Formula  Symmetry  Method  n<sub>a</sub>(589 nm)  Index of refraction for b-polarized light (589 nm)  RI at 589 nm (along c)
ZnBaO<sub>2</sub>  Pna2<sub>1</sub>  r2SCAN shifted to the HSE06 gap  2.01  1.94  1.93